Calculated properties

## (110) thortveitite-type Y$_{2}$Si$_{2}$O$_{7}$ surface, 16.1 Å thin film
PBEsol results
surface energy: 1.0 J/m²

## Au3CuIn2 [P4mm], (110) surface, 5.0 Å film
r2SCAN+D4 results
remark: doubtful: it includes the strain energy of another functional's geometry
surface energy: 0.7 J/m²

## (11$\bar{2}$0) Li$_{2}$NbBiO$_{6}$ surface [R$\bar{3}$], 5.2 Å thin film
BLYP results
remark: doubtful: it includes the strain energy of another functional's geometry
surface energy: 0.6 J/m²

## (010) Fe$_{2}$Co surface [Fmmm], 7.9 Å thin film
PBEsol results
surface energy: 2.8 J/m²

## (100) TiSi surface [Cmmm], 7.2 Å thin film
r2SCAN+rVV10 results
remark: doubtful: it includes the strain energy of another functional's geometry
surface energy: 1.8 J/m²

## (010) Mg$_{2}$Hg$_{2}$ZnTe$_{5}$ surface [Cm], 4.5 Å thin film
PBEsol results
surface energy: 0.2 J/m²

## (001) W$_{3}$Mo$_{2}$ surface [C2/m], 5.0 Å thin film
PW91 results
remark: doubtful: it includes the strain energy of another functional's geometry
surface energy: 3.3 J/m²

## (010) Pb$_{6}$SSe$_{2}$Te$_{3}$ surface [C2/m], 6.6 Å thin film
PBEsol results
surface energy: 0.5 J/m²